DFT results

TaN (P-62m), (10-10) surface, 16.3 Å film
functional: MACE-MPA-0 (machine-learned potential)
surface energy: 1.73 J m-2

CaNiPI (R3m)
functional: LDA
volume: 22.8 Å³ per atom

Mn₂Co₃Ni₃ (P4̄m2)
functional: PBE
remark: doubtful
spin polarization around the Fermi energy: -4.53 %

AgP2 (P21/c), (001) surface, 18.1 Å film
functional: r²SCAN+D4
VBM depth below vacuum: 5.26 eV

Pd (Fm-3m), (111) surface, 17.9 Å film
functional: LDA (VWN)
remark: doubtful: it includes the strain energy of another functional's geometry
surface energy: 1.97 J m-2
lab value: Pd (fcc, Fm-3m): mean surface energy 2.1 J/m²

Ti2PtNiSi2 (Pmn21)
functional: SCAN
DOS near EF (about ±0.4 eV): 0.406 states/eV per atom

Ag3AsS4 (P-43m), Si substituting for As, 1 in 4
functional: r2SCAN
substitution energy E_sub: -2.02 eV

In₅AlAs₆ (P3m1), Cd incorporated on the In sublattice (site 1 of 5), 1 out of 15
functional: LDA
calculated occupied-unoccupied gap: 0.000 eV

(010)-oriented Cd₃SSe₂ surface (Imm2), film thickness 12.7 Å
functional: HSE06@PBE
EA: 4.30 eV

(010)-oriented Si₅C₃ surface (Cm), film thickness 4.8 Å
functional: non-SCC DFTB (tight binding)
surface energy: 1.21 J m-2

(001)-oriented NaCl-type gadolinium nitride surface, film thickness 7.3 Å
functional: LDA
surface energy: 1.14 J m-2

Ta₃Ti (Fm3̄m)
functional: LDA
DOS near EF (about ±0.4 eV): 1.608 states/eV per atom

Sc₄AlInN₆ (Cm)
functional: PBEsol
volume: 11.0 Å³ per atom

copper, thin (001)-oriented layer, ≈11 Å thick, Cu → Pd substitution at the outermost Cu sites
functional: PBE
mean NN distance: 2.568 angstrom
vertical distance between the top and bottom atoms: 9.308 angstrom
shortest interatomic distance between a substituted site and the remainder of the film: 2.665 angstrom

Ti₃Pb, thin (0001)-oriented layer, ≈10 Å thick, Pb → Sn substitution at the outermost Pb sites
functional: PBEsol
net magnetization: 0.23 Bohr magnetons per atom

NbWO4 (Cmmm), (010) surface, 14.1 Å film
functional: PBEsol
DOS near EF (about ±0.2 eV): 0.489 states/eV per atom

LaAuGe (P63mc), (11-20) surface, 4.5 Å film
functional: PBEsol
mean NN distance: 2.754 angstrom
distance between the top and bottom atomic planes of the slab: 2.489 angstrom
minimum interatomic distance: 2.629 angstrom

Ga₂NAs (P3m1)
functional: PET-OMAD-S (machine-learned potential)
heat of formation: -0.11 eV/atom

(110)-oriented tin dioxide surface (I4̄2d), film thickness 8.3 Å
functional: r2SCAN
remark: doubtful: it includes the strain energy of another functional's geometry
surface energy: 0.17 J m-2

Hf5NbC6 (C2/m), (010) surface, 4.9 Å film
functional: PBE
mean NN distance: 2.237 angstrom
distance between the top and bottom atomic planes of the slab: 3.127 angstrom
minimum interatomic distance: 2.229 angstrom

HfTaSe₄ (P3̄m1), neutral Hf antisite on the Ta site, 24-atom simulation cell
functional: r²SCAN+D3(BJ)
average nearest-neighbor outward relaxation at the defect site: 0.036 angstrom
largest displacement magnitude among host-lattice atoms: 0.038 angstrom

(110)-oriented B2 ruthenium aluminide surface (Pm3̄m), film thickness 8.4 Å
functional: PBEsol
mean NN distance: 2.568 angstrom
distance between the top and bottom atomic planes of the slab: 6.311 angstrom
minimum interatomic distance: 2.563 angstrom

Ni3Al5 (P4/mmm), neutral H interstitial, 32-atom cell
functional: PBEsol
DOS near EF (about ±0.4 eV): 0.332 states/eV per atom

CaMg₃H₈ (Immm), Au incorporated on the Mg sublattice (site 1 of 2), 1 out of 6
functional: r2SCAN
substitution energy E_sub: 2.95 eV